compound  symmetry  system  functional  result
Hf2VTe6  C2/m  -  DFT-LDA  DOS near E_F (about ±0.4 eV) 0.538 states/eV per atom; spin polarization around the Fermi energy 55.92 %; maximum spin magnetic moment on a single atom 1.790 μB
Hf4C2SbAs  P-6m2  niobium on the hafnium site (site 1 of 2), 1 in 16  r2SCAN meta-GGA  DOS near E_F (about ±0.4 eV) 0.398 states/eV per atom
Cu2CoPbSe4  Fmm2  -  optB88-vdW  DOS near E_F (about ±0.4 eV) 0.599 states/eV per atom; spin polarization around the Fermi energy -3.67 %; maximum spin magnetic moment on a single atom 1.497 μB
Pd3AgZn  C2/m  -  r2SCAN meta-GGA  DOS near E_F (about ±0.4 eV) 0.386 states/eV per atom